Formula, Symmetry, Functional, Result
C15b HfNi5, -, r2SCAN, volumetric mass density 10.85 g cm⁻³; energy relative to the most stable decomposition products 19 meV atom⁻¹; E_coh per atom 5.25 eV/atom; D(EF) 0.70 per eV per atom
DyScS3, #62, r2SCAN, volumetric mass density 4.76 g cm⁻³; energy relative to the most stable decomposition products 2 meV atom⁻¹